DFT results

- single-layer α-In2Se3-structured In2Se2Te with atomic planes Se/In/Te/In/Se from the bottom up, uniform P reversal with clamped lattice, initial state with the 4-coordinated metal below and the 6-coordinated metal above, s the all-atom path length: r²SCAN+rVV10 (remark: not checked against measurements) electrostatic potential step at s = 0.29 Å (vacuum above minus below) -1.14 V, electrostatic potential step at s = 0.57 Å (vacuum above minus below) -1.11 V, electrostatic potential step at s = 0.87 Å (vacuum above minus below) -1.04 V, electrostatic potential step at s = 1.12 Å (vacuum above minus below) -0.98 V, electrostatic potential step at s = 1.46 Å (vacuum above minus below) -0.83 V, electrostatic potential step at s = 1.76 Å (vacuum above minus below) -0.66 V